Within r2SCAN, SrScIr4 (F-43m) is found to have an interband ε2 (3 eV) of 10 and an interband ε2 (5 eV) of 5.6. tetragonal Zr<sub>4</sub>N<sub>5</sub> (I4/m) was studied in r2SCAN, where its electrons per atom (filled shells, Zr 4d) equals 2.1, its band centre from the Fermi level (filled shells, Zr 4d) equals -4.36 eV, its electrons per atom (filled shells, N 2p) equals 4.1 and its band centre from the Fermi level (filled shells, N 2p) equals -4.11 eV. orthorhombic Zn<sub>5</sub>Pd<sub>6</sub>Mg (Cmmm) was studied in r2SCAN, where its volume equals 14.2 Å³/atom. monoclinic discandium trisulfide (Sc<sub>2</sub>S<sub>3</sub>) (C2/c) was studied in r2SCAN, where its energy of formation equals -2.17 eV/atom. Measurements on Sc2S3 (Fddd) find a formation enthalpy of -1171.5 kJ/mol (298 K).